| Crystal | Functional | Remark | Result |
|---|---|---|---|
| Ag substituting for S in free-standing monolayer 2H-MoS$_{2}$ | rev-vdW-DF2 | not checked against measurements | formation energy when neutral (from fcc Ag and α-S) 3.34 eV |
| Ni substituting for Te in free-standing monolayer 2H-MoTe$_{2}$ | r2SCAN+rVV10 | a lower bound, as the guest's own compounds aren't counted; not checked against measurements | formation energy when neutral (Mo-rich, with Ni from fcc Ni) 2.70 eV; formation energy when neutral (Te-rich, with Ni from fcc Ni) 3.04 eV |
| substitutional defect (CH)_S in an unsupported 2H-WS$_{2}$ monolayer | r2SCAN+rVV10 | a carrier spreads over the cell; not checked against measurements | formation energy when neutral (from graphite, H2 gas and α-S) 2.56 eV |
| Ta substituting for W in free-standing monolayer 2H-WSe$_{2}$ | rev-vdW-DF2 | depends on the cell's size; a carrier spreads over the cell; a lower bound, as the guest's own compounds aren't counted; not checked against measurements | formation energy when neutral (W-rich, with Ta from bcc Ta) -0.61 eV; formation energy when neutral (Se-rich, with Ta from bcc Ta) -2.09 eV |
| Y substituting for Mo in free-standing monolayer 2H-MoSe$_{2}$ | DFT-HSE06 | not checked against measurements | formation energy when neutral (from hcp Y and bcc Mo) 0.46 eV |